Relaxed structures from a DFT study of the gas-phase ligand exchange IrF6 + In(CH3)3 → Ir(CH3)F5 + In(CH3)2F

They can include metastable forms and fragments. Learned potentials proposed many of the starting structures.

The products' complex (3 C, 6 F, 9 H, 1 In and 1 Ir atoms, quartet), relaxed in ωB97X-D3(BJ):
20
pbc="F F F"
Ir -1.043 0.62 1.477
F 2.926 0.416 -0.094
F 0.389 -0.723 1.302
F -2.094 -0.49 0.449
F 0.115 1.691 2.403
F -2.397 1.915 1.545
F -0.124 1.263 -0.383
In 1.239 -0.287 -0.755
C -1.766 -0.133 3.209
H -2.092 0.709 3.832
H -2.622 -0.769 2.944
H -0.969 -0.721 3.685
C 1.688 1.236 -2.879
H 2.104 2.007 -2.226
H 0.647 1.317 -3.204
H 2.372 0.588 -3.433
C 0.51 -1.946 -1.835
H 1.153 -2.171 -2.696
H 0.472 -2.814 -1.162
H -0.507 -1.709 -2.179

An intermediate (3 C, 6 F, 9 H, 1 In and 1 Ir atoms, quartet), relaxed in ωB97X-D3(BJ):
20
pbc="F F F"
Ir -1.895 -0.698 -0.814
F -2.039 1.073 -0.342
F -2.259 -0.321 -2.598
F -1.602 -2.474 -1.177
F 0.042 -0.412 -1.02
F -3.711 -0.984 -0.542
F -1.424 -1.076 1.06
In 0.815 -0.727 1.085
C 0.65 2.859 -1.586
H 0.84 1.897 -2.067
H -0.335 3.058 -1.161
H 1.401 3.651 -1.625
C 0.841 1.251 1.784
H -0.132 1.467 2.247
H 0.973 1.919 0.92
H 1.644 1.426 2.513
C 1.467 -2.712 0.866
H 0.742 -3.233 0.225
H 2.459 -2.746 0.391
H 1.522 -3.219 1.839
